First-principles data

Crystal, Space group, Case, Method, Remark, Result
gas-phase ion-pair formation e⁻ + Bi(OMe) → Bi⁺ + OCH3⁻ + e⁻, -, -, CCSD(T)//ωB97X-D3(BJ), not checked against measurements; an atom's spin-orbit lowering may be too small, 0 K thermochemical limit for the reaction 7.91 eV
clean molybdenum (110) surface, -, "ordered monolayer of the thiol C8H18S (R-SH → RS* + ½ H2, R = octyl), 3.58 molecules per nm², 1 per cell", optB88-vdW on rev-vdW-DF2 geometries, this kind of calculation missed its lab check; such changes were mostly too negative; noisy by about 0.05 eV, work function shift relative to the uncoated surface -1.56 eV
densified a-SiO2, -, "one HF molecule, at one cell's bottleneck, in a ring of 10 Si and 10 O atoms, centred 1.78 Å from the nearest atom of the undisturbed glass, closest contact H to O 1.57 Å", r2SCAN+rVV10, the glass is a bond-switching model, jump length across the barrier 3.9 Å; largest net atomic displacement in the glass network on barrier crossing 0.3 Å; saddle-point energy of that single hop relative to its higher-energy endpoint (lower-precision settings) 0.38 eV; energy barrier for that single jump from its lower-energy side at coarser settings 0.76 eV
gaseous HfCpBr, -, name: bromo(cyclopentadienyl)hafnium, ωB97X-D3(BJ), a ground state's spin is unsure, Hirshfeld charge of the hafnium atom 0.36 e; Hirshfeld charge on the Cp ligand -0.11 e; Hirshfeld charge of the bromine atom -0.25 e
cubic Si, "Fd-3m, cubic", "(111) CTB, under 2% compressive biaxial strain in the plane", PBEsol on r2SCAN geometries, not checked against measurements, fault energy per unit area -6.0 mJ/m²
gas-phase reaction AgCl(NMe3) → AgCl + NMe3, -, -, ωB97M-V//PBE0-D3(BJ), not checked against measurements, "enthalpy of bond dissociation at 298 K 123.1 kJ/mol; reaction Gibbs energy, ΔrG, at T = 298 K and p = 1 bar 78 kJ/mol; reaction Gibbs energy, ΔrG, at T = 500 K and p = 1 bar 46 kJ/mol; reaction Gibbs energy, ΔrG, at T = 700 K and p = 1 bar 14 kJ/mol"
HfZrO4, P-1, "Cu on Hf's site, an ordered alloy", HSE, the carriers may be the host's own; a charge may not be stable; a further charge may be stable; this method missed its lab check, highest stable charge state 3 e
homogeneous gas reaction in which NbF5 and TiCl4 swap ligands to yield NbClF4 and TiCl3F, -, -, collision-limit rate theory on PBE0-D3(BJ)//ωB97X-D3(BJ), "not checked against measurements; no saddle was found, and the real rate may be far lower; one step's saddle wasn't found in DFT", common logarithm of an upper bound on the second-order rate coefficient in cm³ molecule⁻¹ s⁻¹ at 100 °C in the infinite-pressure limit -9.8; common logarithm of an upper bound on the second-order rate coefficient in cm³ molecule⁻¹ s⁻¹ at 200 °C in the infinite-pressure limit -9.7; common logarithm of an upper bound on the second-order rate coefficient in cm³ molecule⁻¹ s⁻¹ at 300 °C in the infinite-pressure limit -9.6; common logarithm of an upper bound on the second-order rate coefficient in cm³ molecule⁻¹ s⁻¹ at 400 °C in the infinite-pressure limit -9.6
Ir(111) with a top layer of composition Ir0.75Mn0.25, -, -, GGA-PBEsol, the added element's arrangement is assumed, WF 5.5 eV
isolated neutral Cu–Pd atom pair, -, "lowest electronic state found, head-on collision, by centre-of-mass energy", scalar-relativistic PBE0, not checked against measurements, minimum interatomic separation R_min in a collision at 1000 eV 0.610 Å; minimum interatomic separation R_min in a collision at 3000 eV 0.4401 Å
Cu2O(100) with 5.6 bridging OH/nm² (model of native copper oxide), -, "reaction Ru(acac)2(CO)2 → Ru(acac)2(CO)* + CO (Ru(acac)2(CO)2 = bis(acetylacetonato)dicarbonylruthenium), 1.43 nm² cell", HSE06-D3(BJ)//r2SCAN+rVV10, r2SCAN+rVV10 missed its lab check on barriers, transition-state energy relative to the adsorbed state 1.72 eV; apparent activation energy relative to the separated reactants 0.52 eV
"SiMe3(NMe2) adsorbed on GaN(0001), with OH on three in four of the top Ga atoms and H2O on the rest", -, "coverage 0.95 per nm², intact", r2SCAN+rVV10, "the slab has an unscreened polarization field; the surface is metastable, as it has a lower form; at best metastable, as a reacted form is lower in r2SCAN+rVV10", surface preparation energy (distortion to the adsorption geometry) 0.13 eV; adsorbate contribution to the deformation energy 0.03 eV; interaction energy between the deformed adsorbate and the deformed surface -0.82 eV; adsorption energy contribution from nonlocal vdW correlation -0.40 eV
am-InGaZnO4, -, "O atom (bonded to 1 In and 3 Zn; 3.85 Å from the defect) at interstitial H (charge -1; as a hydroxyl; nearest metals Zn at 2.4 Å, Ga at 2.4 Å, Zn at 2.5 Å, In at 2.7 Å and In at 2.8 Å)", LAK on r2SCAN geometries, "such values missed their lab check; a learned potential made the glass; metals trap two of the electrons, and in HSE06 such forms are almost never as stable as charge +1", ¹⁷O quadrupolar coupling constant C_Q -1.34 MHz
the reaction H2O* + Cl* → HCl* + OH* on Al-terminated Al3Ta(110), -, -, rev-vdW-DF2, not checked against measurements, "reaction energy relative to isolated adsorbed species, without coadsorbate interactions 0.43 eV"
non-crystalline SiO2 on the (001) plane of beta-phase Ga2O3, -, Ga atom (bonded to 4 O at 1.81 to 1.85 Å; 4.5 Å into the β-Ga2O3 from the interface) in a stack, r2SCAN ΔSCF on HSE06 geometries, atoms' shifts narrowly missed their lab check; one small model of the interface, Ga 2p core-level shift (CLS) referenced to the mean binding energy within the β-phase Ga2O3 -0.26 eV
Mn_6 cluster supported on a WSe2 monolayer, -, unreacted with the surface, GGA-PBEsol, the same calculation in r2SCAN+rVV10 missed its lab check; the flat form isn't level, energy of the heaped or upright form less the flat-lying form -0.85 eV
bare monoclinic WO3(001), -, "ordered monolayer of the sulfonic acid C6H6O3S (R-SO3H → RSO3* + H*, R = phenyl, H* on a surface anion)", BEEF-vdW on rev-vdW-DF2 geometries, "this kind of calculation missed its lab check; at one density or more, protons moved, so the layer isn't quite the equation's product", "surface coverage giving the lowest energy per molecule, out of 1.84 and 3.69 1.84 molecules/nm²"
A15 Zr3Au, Pm-3n, r2SCAN structure, HSE, -, "ballistic-limit conductance per cross-sectional area, current crossing the (001) plane 0.443 ×10¹⁵ S/m²; ballistic-limit conductance per cross-sectional area, current crossing the (110) plane 0.477 ×10¹⁵ S/m²; ballistic-limit conductance per cross-sectional area, current crossing the (111) plane 0.490 ×10¹⁵ S/m²"
layered hexagonal (held flat) ZnO with Cd on 50% of the cation sites, -, "stress-free, one quasi-random Zn24Cd24O48 cell", r2SCAN+rVV10, not checked against measurements, a-axis lattice constant 3.620 Å; lattice constant c 4.620 Å
"Si0.5Ge0.5(100)-(2×1), with one H on each dimer atom versus amorphous SiO2 with 4.1 OH per nm²", -, "initial uptake of tricarbonyl(trimethylenemethane)ruthenium with no inhibitor, precursor at 10 Pa", transition-state theory on HSE06-D3(BJ)//r2SCAN+rVV10 (no better than guessing on published processes), "r2SCAN+rVV10 missed its lab check on sticking probabilities; first steps on ideal surfaces, not a film's selectivity; one patch of a glass that a learned potential made; the reference surface relaxed to a lower form; the slab has a lower form; this approach missed its lab check on selectivity; uptake on H-terminated SiGe is rough", log10 of the uptake rate on H-terminated SiGe over that on SiO2 (150 °C) -9.6
an isolated pair of neutral Li and Y atoms, -, "lowest electronic state found, head-on collision, by centre-of-mass energy", scalar-relativistic MP2, "not checked against measurements; less sure, as one determinant describes the pair poorly", minimum interatomic separation R_min in a collision at 3 eV 1.692 Å; minimum interatomic separation R_min in a collision at 10 eV 1.314 Å
a-In–Ga–Zn–O with cation ratio In:Ga:Zn = 2:1:3, -, "Zn atom (neighbours O at 1.91, 1.94, 2.00 and 2.03 Å; nearest metal Ga at 2.90 Å; 2.27 Å from the defect) at an O vacancy (charge +2; the missing O was bonded to 1 In and 2 Zn; nearest metals Zn at 2.2 Å, Zn at 2.3 Å, In at 2.4 Å, Zn at 3.1 Å and In at 3.1 Å)", HSE06 on r2SCAN geometries, such values missed their lab check; a learned potential made the glass, ⁶⁷Zn quadrupolar coupling constant C_Q 35.5 MHz; asymmetry parameter η of the electric field gradient tensor 0.52
bare W(110), -, "surface W atom (bonded to 10 W, and to 2 C and Ru of the adsorbate; 0.1 Å above the adsorbate-free surface's top heavy atom) beside intact adsorbed Ru(EtCp)2, coverage 0.88 per nm²", r2SCAN on r2SCAN+rVV10 geometries, "partly dissociated, with a bond stretched by over 18%", "Q_Bader of W (ground state) 0.34 e; Bader charge on W in the core-hole state, including the charge of the hole -0.25 e"
Ti2AlC, P63/mmc, "H migration by the interstitial mechanism, no tunneling, in the fastest direction, within the (001) plane, under 1 bar of H2, as if the solution stayed dilute and no compound formed", r2SCAN + harmonic transition-state theory, not checked against measurements, log₁₀ of the permeability Φ (atoms m⁻¹ s⁻¹) at 800 °C 18.5